Task: estimate the DFT-PBEsol result for hexagonal NbSi$_{2}$.
Answer: unit cell dimension a 4.769 Å, c lattice constant 6.568 Å, mass per unit volume 5.741 g/cm^3, average nearest-neighbor distance 2.571 Å and shortest interatomic distance d$_{min}$ 2.555 Å
In the lab, it shows a = 4.78, c = 6.56 Å (hexagonal) and a density of 5.66 g/cm³ (C40).

Task: estimate the DFT-PBE result for the (10-10) surface of L11 NiCu in R-3m (3.6 Å film).
Answer: total magnetic moment per atom 0.29 μB/atom

Q: What does MACE-MPA-0 (machine-learned potential) give for a MgZnO$_{2}$(100) slab in Pmn2$_{1}$, no. 31 (film 9.9 angstroms in thickness)?
A: The surface energy per unit area is 1.12 J/m^2.

Task: estimate the PET-OMat-S (machine-learned potential) result for the (010) surface of Fe6Co5Ni in Cmmm (11.9 Å film).
Answer: surface energy per unit area 2.28 J/m^2